First-principles data

non-crystalline Si18.1Ta14.8O55N12.1
functional: a learned potential
density: 4.654 g/cm³
number density: 66.179 atoms/nm³
mean coordination of the cations: 4.497

non-crystalline Al2HfO5, beryllium at the aluminum position
functional: HSE06
remark: this method failed its lab check; a learned potential made the glass
standard deviation over sites of the transition level above valence band (0/-1): 0.31 eV